First-principles data

With DFT-r2SCAN, we obtain for the (110) facet of Sr4PbS5 (I4/m) (film 6.7 angstroms in thickness) a surface energy of 0.74 J m-2.
With DFT-PBEsol, we obtain for the (11-20) facet of KNaGe2As2 (P3m1) (film 7.6 angstroms in thickness) a surface energy of 0.50 J m-2.
With SevenNet-0 (machine-learned potential), we obtain for the (110) facet of Sc3Ru2Ni (P4/mmm) (film 4.5 angstroms in thickness) a surface energy of 1.30 J m-2.
Calculations on the (110) facet of CaYIr (F-43m) (film 7.1 angstroms in thickness) with DFT-HSE06 (remark: doubtful: it includes the strain energy of another functional's geometry) yield a surface energy of 0.92 J m-2.
Calculations on the (100) facet of Cu3InSe4 (I-42m) (film 5.6 angstroms in thickness) with DFT-r2SCAN yield a surface energy of 0.85 J m-2.
Calculations on the (001) facet of Ni5SnAs2 (Immm) (film 5.6 angstroms in thickness) with PET-OMat-S (machine-learned potential) yield a surface energy of 1.12 J m-2.
Calculations on the (100) facet of W2IrRh (I4/mmm) (film 5.8 angstroms in thickness) with HSEsol (remark: doubtful: it includes the strain energy of another functional's geometry) yield a surface energy of 4.04 J m-2.
Calculations on the (100) surface of In5GaSb6 (C2) (13.7 Å film) with PBEsol+D3(BJ) (remark: doubtful: it includes the strain energy of another functional's geometry) yield a surface energy of 0.69 J m-2.
With vdW-DF2, we obtain for the (010) surface of In2MnNiO6 (P21/c) (5.3 Å film) (remark: doubtful: it includes the strain energy of another functional's geometry) a surface energy of 1.18 J m-2.
With DFT-HSE06, we obtain for the (10-10) facet of thallium aluminum molybdate (P-3m1) (film 4.8 angstroms in thickness) (remark: doubtful: it includes the strain energy of another functional's geometry) a surface energy of 1.97 J m-2.
Calculations on the (101) facet of BaPd2Au4 (I4/mmm) (film 12.9 angstroms in thickness) with PET-MAD-S 1.6 (machine-learned potential) yield a surface energy of 1.01 J m-2.
Calculations on the (11-20) facet of Ti2AgCu3 (P3m1) (film 4.0 angstroms in thickness) with DFT-HSE06 (remark: doubtful: it includes the strain energy of another functional's geometry) yield a surface energy of 1.35 J m-2.
Calculations on the (001) facet of Rh2Sn (Pnma) (film 4.0 angstroms in thickness) with DFT-PBEsol yield a surface energy of 1.79 J m-2.
Calculations on the (100) surface of TaAsO5 (P4/n) (16.6 Å film) with DFT-HSE06 yield a surface energy of 1.22 J m-2.
Calculations on the (11-20) surface of TaCu2 (P6/mmm) (10.5 Å film) with DFT-HSE06 (remark: doubtful: it includes the strain energy of another functional's geometry) yield a surface energy of 2.40 J m-2.
With BEEF-vdW, we obtain for the (010) facet of Co2Pt6Ni (Fmmm) (film 22.5 angstroms in thickness) (remark: doubtful: it includes the strain energy of another functional's geometry) a surface energy of 1.56 J m-2.
With DFT-HSE06, we obtain for the (110) facet of MgHf4N5 (I4/m) (film 10.0 angstroms in thickness) (remark: doubtful: it includes the strain energy of another functional's geometry) a surface energy of 2.55 J m-2.
With PET-OMat-S (machine-learned potential), we obtain for the (100) facet of Ta2WB2 (P4/mbm) (film 9.1 angstroms in thickness) a surface energy of 3.51 J m-2.
Calculations on the (010) facet of AuAg4Al (Cmmm) (film 18.8 angstroms in thickness) with DFT-HSE06 (remark: doubtful: it includes the strain energy of another functional's geometry) yield a surface energy of 0.97 J m-2.
With WC, we obtain for the (001) facet of BaTeS3 (Pnma) (film 11.0 angstroms in thickness) (remark: doubtful: it includes the strain energy of another functional's geometry) a surface energy of 0.32 J m-2.
Calculations on the (101) facet of Y5PtAu4 (P4/mmm) (film 13.9 angstroms in thickness) with HSE12s (remark: doubtful: it includes the strain energy of another functional's geometry) yield a surface energy of 1.25 J m-2.
Calculations on the (110) facet of TiMo3 (Fm-3m) (film 8.8 angstroms in thickness) with DFT-PBEsol yield a surface energy of 2.83 J m-2.
With DFT-PBEsol, we obtain for the (10-10) facet of SrSiV2O8 (P-3) (film 13.8 angstroms in thickness) a surface energy of 0.85 J m-2.
Calculations on the (010) facet of Cu2CdSiSSe3 (Cm) (film 8.0 angstroms in thickness) with DFT-r2SCAN yield a surface energy of 0.53 J m-2.
With r2SCAN+D3(BJ), we obtain for the (100) facet of LaPtInGa2 (P4/nmm) (film 8.8 angstroms in thickness) a surface energy of 1.30 J m-2.
With LDA+U, we obtain for the (110) facet of copper germanium selenide (Cmc2_1) (film 11.7 angstroms in thickness) (remark: doubtful: it includes the strain energy of another functional's geometry) a surface energy of 0.46 J m-2.
Calculations on the (010) facet of Ta4Pd (Fmmm) (film 9.0 angstroms in thickness) with DFT-HSE06 (remark: doubtful: it includes the strain energy of another functional's geometry) yield a surface energy of 2.43 J m-2.
Calculations on the (010) facet of Sr2PdAuIn4 (Amm2) (film 6.8 angstroms in thickness) with MACE-MPA-0 (machine-learned potential) yield a surface energy of 0.67 J m-2.
Calculations on the (0001) facet of americium(III) chloride (P6_3/m) (film 8.2 angstroms in thickness) with GAM (remark: doubtful: it includes the strain energy of another functional's geometry) yield a surface energy of 0.10 J m-2.
Calculations on the (11-20) facet of MgTi5 (P-6m2) (film 8.8 angstroms in thickness) with PET-OMat-S (machine-learned potential) yield a surface energy of 1.56 J m-2.
Calculations on the (010) facet of Sr3RuC4 (C2/m) (film 5.6 angstroms in thickness) with r2SCAN+SOC (remark: doubtful: it includes the strain energy of another functional's geometry) yield a surface energy of 1.17 J m-2.
With PET-OMAD-S (machine-learned potential), we obtain for the (101) facet of Ti4NbGe3 (I4/mcm) (film 9.0 angstroms in thickness) a surface energy of 1.86 J m-2.